Q: What does r2SCAN+SOC give for the (11-20) surface of V2Ru3Ge2 (R3m) (10.4 Å film)?
A: The density of states within about 0.2 eV of the Fermi energy is 0.481 states/eV per atom.

Q: What does WC give for the (0001) surface plane of Ru2Mo (P63/mmc, #194) (thickness t = 13.0 Å) (remark: doubtful: it includes the strain energy of another functional's geometry)?
A: The surface energy γ is 2.41 J m-2.

Q: What does PBEsol give for the (11-20) surface plane of Al4Cu (R-3m, #166) (thickness t = 11.2 Å)?
A: The density of states within about 0.2 eV of the Fermi energy is 0.407 states/eV per atom.

Measurements on Cu0.3Ni0.7 (alloy) find a saturation moment per atom of 0.17 μB (150 K, 23.4 nm thick film, at 4.5 kOe, polarized neutron reflectometry).
Q: What does r2SCAN+rVV10 give for Cu3Ni7 (C2/m, #12)?
A: The magnetic moment per atom is 0.41 μ_B/atom.

Q: What does PBEsol give for Ti5MgN6 (C2/m, #12)?
A: The Debye temperature ΘD from the average sound velocity is 972.7 K.

Q: What does BEEF-vdW give for gallium on the silicon site (Ga_Si) (site 5 of 6) in VTi3Si8 (C2, #5) (1 out of 24) (remark: doubtful: it includes the strain energy of another functional's geometry)?
A: The substitution energy is 0.06 eV.

Q: What does r2SCAN give for a neutral I interstitial in Sr4GeTeI2 (P2/m) (32-atom cell, from the pure elements)?
A: The defect formation enthalpy ΔHf is -1.29 eV.

Task: estimate the PBEsol result for Cu2BeSiSe4 (Amm2, #38).
Answer: density of states within about 0.4 eV of the Fermi energy 0.183 states/eV per atom

Q: What does rev-vdW-DF2 give for Ge4Bi2TaNbO12 (P1, #1) (remark: doubtful: the cells may differ in a second way, such as a distortion that only some of them made, so their differences needn't come from the stated change)?
A: The density is 5.882 g cm⁻³.

Q: What does rMS-RPBEl give for MgZr3Ti2 (P4/mmm)?
A: The density of states within about 0.2 eV of the Fermi energy is 1.075 states/eV per atom.

Task: estimate the PBEsol result for ZnMg3Cd4S2Te6 (Cm, #8).
Answer: effective mass of electrons 0.12 m_0

Q: What does r2SCAN+D3(BJ) give for antimony on the niobium site (Sb_Nb) in 1T-niobium diselenide (P-3m1, #164) (1 out of 9)?
A: The density of states within about 0.4 eV of the Fermi energy is 0.452 states/eV per atom.